Pb2InTaO6 (R3) by a calculation of effective masses (r2SCAN on HSE06's structure, without spin-orbit coupling) => r2SCAN-calculated average mh* 1.76 m_0, conduction-band density of states effective mass 0.84 m_0, minimum directional electron effective mass 0.38 m_0, heaviest principal electron mass 0.41 m_0, CB to CB+1 separation ΔE at the CBM k-point 1.19 eV, valence-band DOS effective mass 4.88 m_0
BaCaO6Sr4 (Pmmm) by a calculation of effective masses (r2SCAN on HSE06's structure, without spin-orbit coupling) => r2SCAN-calculated average mh* 0.91 m_0, conduction-band density of states effective mass 0.94 m_0, minimum directional electron effective mass 0.49 m_0, heaviest principal electron mass 0.62 m_0, CB to CB+1 separation ΔE at the CBM k-point 1.06 eV, valence-band DOS effective mass 5.66 m_0
KSi2N3 (Cmc21) by a calculation of effective masses (r2SCAN on HSE06's structure, without spin-orbit coupling) => r2SCAN-calculated average mh* 1.04 m_0, conduction-band density of states effective mass 1.22 m_0, minimum directional electron effective mass 0.45 m_0, heaviest principal electron mass 0.98 m_0, CB to CB+1 separation ΔE at the CBM k-point 1.66 eV, valence-band DOS effective mass 1.24 m_0
GaGeMgN3 (P21) by a calculation of effective masses (r2SCAN on HSE06's structure, without spin-orbit coupling) => r2SCAN-calculated average mh* 0.93 m_0, conduction-band density of states effective mass 0.24 m_0, minimum directional electron effective mass 0.23 m_0, heaviest principal electron mass 0.26 m_0, CB to CB+1 separation ΔE at the CBM k-point 2.38 eV, valence-band DOS effective mass 1.42 m_0
HfMgN2 (R-3m) by a calculation of effective masses (r2SCAN on HSE06's structure, without spin-orbit coupling) => r2SCAN-calculated average mh* 0.80 m_0, conduction-band density of states effective mass 0.98 m_0, minimum directional electron effective mass 0.36 m_0, heaviest principal electron mass 0.41 m_0, CB to CB+1 separation ΔE at the CBM k-point 5.00 eV, valence-band DOS effective mass 1.66 m_0
AlBiO6Te (P-31c) by a calculation of effective masses (r2SCAN on HSE06's structure, without spin-orbit coupling) => r2SCAN-calculated average mh* 0.66 m_0, conduction-band density of states effective mass 0.50 m_0, minimum directional electron effective mass 0.45 m_0, heaviest principal electron mass 0.69 m_0, CB to CB+1 separation ΔE at the CBM k-point 1.23 eV, valence-band DOS effective mass 1.05 m_0
GaLiN (P-3m1) by a calculation of effective masses (r2SCAN on HSE06's structure, without spin-orbit coupling) => r2SCAN-calculated average mh* 0.59 m_0, conduction-band density of states effective mass 0.93 m_0, minimum directional electron effective mass 0.37 m_0, heaviest principal electron mass 0.44 m_0, CB to CB+1 separation ΔE at the CBM k-point 3.44 eV, valence-band DOS effective mass 2.46 m_0
LiLa4CuO8 (Cmmm) by a calculation of effective masses (r2SCAN on HSE06's structure, without spin-orbit coupling) => r2SCAN-calculated average mh* 2.15 m_0, conduction-band density of states effective mass 5.54 m_0, minimum directional electron effective mass 1.96 m_0, CB to CB+1 separation ΔE at the CBM k-point 3.37 eV, valence-band DOS effective mass 4.80 m_0, lowest hole effective mass in any crystal direction 0.88 m_0
K2O3Pb2 (R32) by a calculation of effective masses (r2SCAN on HSE06's structure, without spin-orbit coupling) => r2SCAN-calculated average mh* 0.47 m_0, conduction-band density of states effective mass 0.81 m_0, minimum directional electron effective mass 0.51 m_0, heaviest principal electron mass 0.75 m_0, CB to CB+1 separation ΔE at the CBM k-point 0.33 eV, valence-band DOS effective mass 0.47 m_0
H2Mg2Te (P-3m1) by a calculation of effective masses (r2SCAN on HSE06's structure, without spin-orbit coupling) => r2SCAN-calculated average mh* 0.60 m_0, conduction-band density of states effective mass 0.87 m_0, minimum directional electron effective mass 0.28 m_0, heaviest principal electron mass 0.40 m_0, CB to CB+1 separation ΔE at the CBM k-point 1.60 eV, valence-band DOS effective mass 0.61 m_0
GeO3Sn (R-3) by r2SCAN => r2SCAN-calculated average mh* 0.60 m_0, conduction-band density of states effective mass 3.60 m_0, minimum directional electron effective mass 0.74 m_0, heaviest principal electron mass 3.00 m_0, CB to CB+1 separation ΔE at the CBM k-point 1.22 eV, valence-band DOS effective mass 0.62 m_0
ordered Ga0.5Al0.5N (Pmc21) by a calculation of effective masses (r2SCAN on HSE06's structure, without spin-orbit coupling) => r2SCAN-calculated average mh* 1.59 m_0, conduction-band density of states effective mass 0.26 m_0, minimum directional electron effective mass 0.26 m_0, heaviest principal electron mass 0.28 m_0, CB to CB+1 separation ΔE at the CBM k-point 2.22 eV, valence-band DOS effective mass 2.32 m_0
AlSbO4 (I41md) by a calculation of effective masses (r2SCAN on HSE06's structure, without spin-orbit coupling) => r2SCAN-calculated average mh* 1.48 m_0, conduction-band density of states effective mass 0.33 m_0, minimum directional electron effective mass 0.30 m_0, heaviest principal electron mass 0.36 m_0, CB to CB+1 separation ΔE at the CBM k-point 2.45 eV, valence-band DOS effective mass 1.44 m_0
Ga2GeN4Zn (P-42m) by a calculation of effective masses (r2SCAN on HSE06's structure, without spin-orbit coupling) => r2SCAN-calculated average mh* 0.73 m_0, conduction-band density of states effective mass 0.18 m_0, minimum directional electron effective mass 0.18 m_0, heaviest principal electron mass 0.19 m_0, CB to CB+1 separation ΔE at the CBM k-point 1.77 eV, valence-band DOS effective mass 0.77 m_0